| Formula | Symmetry | Case | Theory | Remark | Magnetic moment [μ_B/atom] |
|---|---|---|---|---|---|
| tetragonal In₂Ni₅Co | No. 139 | - | PBEsol | - | 0.33 |
| Rh3Ni | Pm-3m | - | HSE06 | - | 0.77 |
| D019 TiCo3 | P63/mmc | - | LDA | - | 0.00 |
| monoclinic AgPd₃Fe | No. 12 | - | PBEsol | doubtful: the cells may differ in a second way, such as a distortion that only some of them made, so their differences needn't come from the stated change | 0.73 |
| rhombohedral MnPbAg₂Cl₆ | No. 148 | (11-20) surface plane, thickness t = 13.3 Å | PBEsol | - | 0.50 |
| rhombohedral Ru₂OsFeK₄O₁₂ | No. 160 | - | PBEsol | doubtful | 0.20 |
| hexagonal AlInCr₄C₂ | No. 187 | (11-20) surface plane, thickness t = 5.7 Å | PBEsol | - | 0.49 |
| monoclinic Pd₃Fe₂Ni₂ | No. 8 | - | HSE06 | - | 1.31 |
| tetragonal Ni₂ErGe₂ | No. 139 | - | LDA+U | - | 0.60 |
| monoclinic MnGeO₃ (manganese metagermanate) | No. 15 | - | HISS | not the ground state | 1.00 |
| tetragonal Fe₃Ti₂Zr | No. 123 | (110) surface plane, thickness t = 4.2 Å | BEEF-vdW | doubtful | 0.32 |
| Pu2Pt2In | P4/mbm | (100) surface, 7.6 Å film | r²SCAN | not the ground state | 2.18 |